DFT results

Task: estimate the HSE06@PBE result for BaSrHfZrO₆ [F4̄3m].
Answer: calculated electronic band gap 5.27 eV